ωB97M-V//ωB97X-D3(BJ) run on gas-phase dissociative electron attachment e⁻ + Sc(OMe)3 → Sc(OMe)2 + OCH3⁻ (remark: not checked against measurements) finished: thermodynamic threshold (T = 0 K) = 3.37 eV
r2SCAN molecular dynamics run on bare α-Al2O3(0001), recoil ejection of Al from the surface, kick along the outward normal to the Al atom, which has 6 Al-O bonds to the surface and lies 1.01 Å below the highest atom, 1.37 nm² cell at 0 K, one trajectory after a recoil of 25.2 eV finished: local magnetic moment in the atomic spheres of the Al at 34.21 fs = 0.01 μ_B, local magnetic moment in the atomic spheres of the Al at 40.36 fs = 0.00 μ_B, local magnetic moment in the atomic spheres of the Al at 48.51 fs = 0.00 μ_B, local magnetic moment in the atomic spheres of the Al at 56.12 fs = 0.00 μ_B, local magnetic moment in the atomic spheres of the Al at 66.42 fs = 0.00 μ_B, local magnetic moment in the atomic spheres of the Al at 78.17 fs = 0.03 μ_B
r²SCAN run on 4H-SiC in P63mc, P on Si's site next to a vacancy of C, in its lowest form at each charge (remark: its two charges lie on unlike sites or axes; not checked against measurements) finished: ε(+/0) − Ev = 1.73 eV, pressure coefficient of the energy separation from the VBM up to the (+1/0) level = -2 meV/GPa, pressure derivative of the (+1/0) level depth below the conduction-band minimum = 4 meV/GPa
RPBE//r2SCAN+rVV10 run on otherwise adsorbate-free Si(001)-(2×1), reaction AsH* → As* + H* (decomposition of an adsorbed fragment; the group's H moves to a surface Si atom that is two bonds from its site) bridging the two atoms of one dimer (Si and Si), surface cell area 2.36 nm² (remark: r2SCAN+rVV10 missed its lab check on barriers; a spin crossing wasn't calculated; its electronic state is in doubt; the path was followed in a higher electronic state) finished: reverse barrier = 0.84 eV
LAK on r2SCAN geometries run on amorphous In-Ga oxide (In:Ga = 1:5), O atom (bonded to 3 Ga; 3.38 Å from the defect) at an O vacancy holding one H (charge -1; as H on metal; the missing O was bonded to 3 Ga; nearest metals Ga at 1.9 Å, Ga at 2.0 Å, Ga at 2.6 Å, Ga at 3.2 Å and Ga at 3.4 Å) (remark: such values missed their lab check; a learned potential made the glass; metals trap two of the electrons, and in HSE06 such forms are almost never as stable as charge +1) finished: NQCC C_Q for ¹⁷O = 5.16 MHz
r2SCAN molecular dynamics run on bare monoclinic HfO2(-111), recoil ejection of O from the surface, kick 25° from the outward normal at a random open azimuth to the O atom, which has 2 O-Hf bonds to the surface and is outermost, 1.31 nm² cell at 0 K, one trajectory after a recoil of 11.14 eV finished: restoring force on the oxygen atom at t = 5.62 fs = 5.66 eV/Å, restoring force on the oxygen atom at t = 11.32 fs = 5.30 eV/Å, restoring force on the oxygen atom at t = 20.02 fs = 1.49 eV/Å, restoring force on the oxygen atom at t = 28.97 fs = 1.04 eV/Å, restoring force on the oxygen atom at t = 40.68 fs = 0.68 eV/Å, restoring force on the oxygen atom at t = 53.57 fs = 0.38 eV/Å
CCSD(T)//ωB97X-D3(BJ) run on gas-phase dissociative electron attachment e⁻ + MoO(OMe) → Mo(OMe)⁻ + O (remark: not checked against measurements; some of this molecule's thresholds have a large triples correction) finished: thermodynamic threshold (T = 0 K) = 6.10 eV
transition-state theory on ωB97M-V//r2SCAN+rVV10 with a CCSD(T) cluster correction run on H-passivated Si(001)-(2×1), reaction Si3H8(g) + H* → Si2H5* + SiH4(g) (exchange with a surface group; the molecule's Si atom gives one of its own H atoms to the leaving group, and takes the surface's) at a surface Ge atom next to Si, surface cell area 2.36 nm² (remark: not checked against measurements) finished: log10 of the rate in s⁻¹ per unoccupied site for gas-phase reactant at 1 Torr crossing the barrier at 400 °C = -9.2, log10 of the rate in s⁻¹ per unoccupied site for gas-phase reactant at 1 Torr crossing the barrier at 600 °C = -6.7, log10 of the rate in s⁻¹ per unoccupied site for gas-phase reactant at 1 Torr crossing the barrier at 800 °C = -5.1, log10 of the rate in s⁻¹ per unoccupied site for gas-phase reactant at 1 Torr crossing the barrier at 1000 °C = -4.0, log10 of the surface reaction rate constant in s⁻¹, starting from the adsorbed state, at 400 °C = -1.4, log10 of the surface reaction rate constant in s⁻¹, starting from the adsorbed state, at 600 °C = 1.9
DD-PBE0 on HSE06 geometries run on β-gallium sesquioxide in C2/m, C_O–N_O, charge 0, spin 1/2, on the O site with 3 Ga at a mean 1.87 Å and the O site with 3 Ga at a mean 1.87 Å, about Cs symmetry, nucleus: Ga with 3 O at 1.83 to 1.84 Å and 1 N at 1.97 Å, 2.75 Å from the atom with the most spin, mean of 2 alike (remark: this charge is never the stable one) finished: nuclear quadrupole coupling constant (NQCC) of gallium-69 = -19.1 MHz, atomic spin population (Voronoi partitioning) = 0.024 electrons
transition-state theory on PBEsol with r2SCAN+rVV10's prefactor run on a single Ru adatom at an A step (with a square microfacet) of Cu(111) (remark: the same calculation in r2SCAN+rVV10 missed its lab check on barriers; the adatom is metastable, as it's lower once it enters or rearranges the surface; only a scale, as the barrier is under 3 kT) finished: terrace diffusion hop rate per path at 25 °C = 7.6e+10 s⁻¹, terrace diffusion hop rate per path at 100 °C = 1.4e+11 s⁻¹, terrace diffusion hop rate per path at 250 °C = 2.7e+11 s⁻¹, terrace diffusion hop rate per path at 400 °C = 3.9e+11 s⁻¹
PBE0-D3(BJ) run on gaseous ZrCl4(AsH3) finished: permanent electric dipole moment = 3.85 D, E(HOMO) = -8.48 eV, theoretical HOMO-LUMO separation = 5.95 eV, ZPVE = 76.3 kJ mol⁻¹, standard-state entropy at 298 K = 454 J/(mol K), strongest IR band position (harmonic) = 406 1/cm
r2SCAN+rVV10 run on perovskite cell of 4 SrTiO₃ units with 1 of its strontium atoms replaced by barium, (001) film at -3% biaxial strain, space group Cmm2, pseudocubic axes a ≤ b (remark: not checked against measurements; for one orientation of the dopants; the cell is polar, so this may be a frozen ferroelectric's response; omits the quantum motion that keeps real SrTiO3 non-polar; includes local shifts around the defects) finished: ionic polarisation using formal charges = 27.2 μC/cm²
r2SCAN+rVV10 run on a free-standing (100) film of 8 cation layers cut from tetragonal (P42/nmc) ZrO2, indexed on a 3.6 × 3.6 × 5.2 Å cell, with 1 × (3 O replaced by 2 N) on each face per 37 Å² cell (remark: not checked against measurements; it may have no barrier to the lower form; only metastable) finished: mean Bader charge of the cations in cation layer 1, counted inward from the surface and averaged over the two faces = 2.49 e, mean Bader charge of the cations in cation layer 2, counted inward from the surface and averaged over the two faces = 2.55 e, mean Bader charge of the cations in cation layer 3, counted inward from the surface and averaged over the two faces = 2.66 e, mean Bader charge of the cations in cation layer 4, counted inward from the surface and averaged over the two faces = 2.69 e
r2SCAN+rVV10 on r2SCAN geometries run on interstitial K in amorphous In₂O₃, EF at midgap (remark: not checked against measurements; a learned potential made the glass) finished: thermodynamically stable charge state = 1 e
optB88-vdW//rev-vdW-DF2 run on Al(Me-amd) adsorbed on Ru(10-15), Me-amd: N,N'-dimethylacetamidinate (remark: the same calculation in rev-vdW-DF2 missed its lab check) finished: formation energy (reference phases: Al(s), CH₄(g), NH₃(g), H₂(g)) = 0.20 eV
rev-vdW-DF2 run on the reaction SiCl2N(CH3)2* → N(CH3)2* + SiCl2* on Si-terminated PtSi(011) (axes b < a < c) finished: N–Si distance in the transition state, breaking bond = 2.66 Å, ν_imag of the transition state (magnitude, slab frozen) = 113 1/cm, net Bader charge of the adsorbate at the transition state = -0.31 e, ΔE_ZPE‡ for the forward reaction = -0.06 eV
RPBE run on the (112)[1-10] symmetric tilt grain boundary in θ-CuAl2 (remark: not checked against measurements; a lower structure may exist) finished: work of separation (W_sep) = 1.83 J/m2
PBEsol on r2SCAN geometries run on orthorhombic nickel monosilicide in Pnma, W_Ni (remark: not checked against measurements) finished: dissolution energy of W with elemental bulk W and Ni as reference states = 2.14 eV
scalar-relativistic r2SCAN run on single gas-phase pair of neutral F and Ta atoms, in the lowest electronic state located finished: highest occupied molecular orbital (HOMO) energy at r = 0.5 Å = -5.33 eV, highest occupied molecular orbital (HOMO) energy at r = 0.6 Å = -3.65 eV, highest occupied molecular orbital (HOMO) energy at r = 0.7 Å = -2.32 eV, highest occupied molecular orbital (HOMO) energy at r = 0.8 Å = -3.39 eV, highest occupied molecular orbital (HOMO) energy at r = 0.9 Å = -3.87 eV, highest occupied molecular orbital (HOMO) energy at r = 1 Å = -4.16 eV
scalar-relativistic Hartree-Fock run on single gas-phase pair of neutral Ar and I atoms, lowest electronic state found, relative to the separated-atom limit (remark: not checked against measurements) finished: V(r = 3.25 Å) = 0.155 eV, V(r = 3.5 Å) = 0.070 eV
r²SCAN run on amorphous indium gallium zinc oxide with an atomic ratio of In:Ga:Zn = 2:1:1, O atom (bonded to 3 In; to 4 In without the defect; 2.21 Å from the defect) at an O vacancy (charge +2; the missing O was bonded to 2 In and 1 Ga; nearest metals In at 2.3 Å, Ga at 2.4 Å, In at 2.4 Å, In at 2.7 Å and Ga at 3.5 Å) (remark: not checked against measurements; a learned potential made the glass; includes a lasting rearrangement of the glass; without the cell's charged background, about 0.2 eV higher per unit of positive charge; with the core hole its sign may differ) finished: initial-state O 1s core-level shift (CLS) from the mean O binding energy in the defect-free film = -0.03 eV, initial-state chemical shift of the O 1s XPS binding energy from the same atom's defect-free value = -0.32 eV
r2SCAN+rVV10 run on hydroxylated α-cristobalite SiO₂(101) (single silanols, 4.9 OH/nm²), band of the O-H stretch of weakly hydrogen-bonded OH bonded to Si (the lower in wavenumber of 2 such; one mode per cell) at the reacting site before the step O-HfCl3* + NH3 → O-HfCl2(NH2)* + HCl (earlier: HfCl4 binds at O-H and loses Cl as HCl), 1.6 nm² supercell (remark: such values missed their lab check in r2SCAN+rVV10; rough for a hydrogen-bonded group) finished: anharmonic frequency (Morse estimate) = 3417 1/cm
PBEsol + Boltzmann transport with a constant mean free path run on hexagonal Al₂Pt₃Sr in P6/mmm, relaxed using the r2SCAN functional (remark: the same calculation in r2SCAN missed its lab check; so anisotropic that a polycrystal's value can lie far from the mean) finished: ordinary Hall coefficient for B ∥ a and ωcτ ≪ 1 at 295 K (RH < 0 for electrons) = 2.84 ×10⁻¹⁰ m³/C, ordinary Hall coefficient R0 in the low-field limit (T = 295 K, H ∥ c, negative for electrons) = -7.92 ×10⁻¹⁰ m³/C, ordinary Hall coefficient R0 in the weak-field limit at 295 K, averaged over directions (negative for electron-like carriers) = -0.748 ×10⁻¹⁰ m³/C
rev-vdW-DF2 run on free-standing GaTe monolayer with Br at the Te site (remark: such values missed their lab check) finished: ε(+/0) − Ev = 1.11 eV, Ec − ε(+/0) = 0.34 eV, CTL (+1/0) w.r.t. vacuum = -4.38 eV, ε(0/−) − Ev = 1.25 eV, Ec − ε(0/−) = 0.20 eV, CTL (0/-1) w.r.t. vacuum = -4.25 eV
r2SCAN + dilute-defect thermodynamics with r2SCAN vibrations run on CuAl in C2/m, Cu vacancy, site of multiplicity 4 and symmetry m, lowest such form found, cell with β = 125° (remark: this method missed its lab check on diffusion in compounds) finished: base-10 logarithm of the equilibrium number of defects per lattice site at 400 °C in the stoichiometric compound = -3.7, base-10 logarithm of the equilibrium number of defects per lattice site at 400 °C in off-stoichiometric material with 0.2 at.% excess aluminum = -3.1, base-10 logarithm of the equilibrium number of defects per lattice site at 400 °C in off-stoichiometric material with 0.2 at.% excess copper = -4.2
r2SCAN+rVV10//rev-vdW-DF2 run on solid C2H4Cl6Si2 (SMILES Cl[Si](Cl)(Cl)CC[Si](Cl)(Cl)Cl), P21/c phase, molecular solid, 2 formula units in each primitive cell (remark: the same calculation in rev-vdW-DF2 missed its lab check on differences between like compounds) finished: electronic sublimation energy (no vibrational corrections) = 87.2 kJ mol⁻¹, ΔH_sub(298 K) = 82.8 kJ mol⁻¹
PBE0-D3(BJ)/SMD//B3LYP-D4 run on aqueous Ge-O scission with HCl as the etching species (Ge(OH)F₂-OGe(OH)₃ cluster for GeO₂), 3 more waters included explicitly, 1 mol dm⁻³ etchant with its components already associated, proceeds associatively (remark: this method missed its lab check) finished: relative Gibbs energy of intermediate 3 (adduct, 25 °C, separated reactants = 0) = 6.1 kJ mol⁻¹, ΔG(isolated reactants → Ge–O cleavage TS4) at 25 °C = 13.5 kJ mol⁻¹, Gibbs free energy of the product complex relative to the separated reactants at 25 °C = -2.0 kJ mol⁻¹
ωB97M-V//ωB97X-D3(BJ) run on the gas-phase dissociation WO2(OMe)⁺ → WO(OMe) + O⁺ (remark: not checked against measurements) finished: dissociation energy at 0 K = 12.08 eV
transition-state theory on optB88-vdW//r2SCAN+rVV10 run on amorphous Si₃N₄ with surface densities of 4.3 NH₂ and 4.3 NH per nm², reaction N-H* + MoO2Cl2 → N-MoO2Cl* + HCl at a full inhibitor layer of methanesulfonic acid (bound by MeSO3H + NH2* → CH3SO3* + NH3; 3.4 per nm²), 1.16 nm² supercell, gas pressure 10 Pa (remark: not checked against measurements; its edge-sharing tetrahedra may be unusually reactive; one patch of a glass that a learned potential made; the slab has a lower form; with estimated vibrations) finished: Arrhenius activation energy of the reaction from the adsorbed state at 400 °C = 1.79 eV, log10(k/s⁻¹) from the adsorbed state at 400 °C = -0.2, log10 kr (reverse reaction, kr in s⁻¹) at 400 °C = 5.4, common logarithm of k_des in s⁻¹ for the volatile product at 400 °C = 13.1, log10 of the fraction of impinging molecules that react at 400 °C = -11.9
ωB97X-D3(BJ) run on the gas-phase oxidative addition Ru(dmbd)(CO)2 + H2O → RuH(dmbd)(OH)(CO)2, dmbd: 2,3-dimethylbutadiene (remark: a species has a lower, rearranged form) finished: O···H separation in the product after cleavage of this bond = 2.53 Å, product Mayer bond order for the broken oxygen–hydrogen bond = 0.00, d(Ru–O) of the new bond in the product = 2.09 Å, Mayer bond order between the newly bonded Ru and O atoms in the product = 0.69, d(Ru–H) of the new bond in the product = 1.58 Å, Mayer bond order between the newly bonded Ru and H atoms in the product = 0.89
DD-RSH-CAM run on α-quartz germanium(IV) oxide, Ta_Ge (remark: spin-orbit coupling matters here, and is left out; less sure for a partly filled d or f shell; the host's gap may be too wide; this method missed its lab check) finished: ε(+/−) − Ev = 6.88 eV, Ec − ε(+/−) = 1.79 eV
PBEsol + Boltzmann transport with a constant mean free path run on NaTl in Fd-3m, r2SCAN structure (remark: the same calculation in r2SCAN missed its lab check; the lattice has imaginary phonons at 295 K in one or more functionals) finished: apparent carrier density 1/(e·abs(⟨RH⟩)) at 295 K = 0.926 ×10²² cm⁻³, ratio of Hall mobility to mean free path (in nm) at 295 K = 2.98 cm²/Vs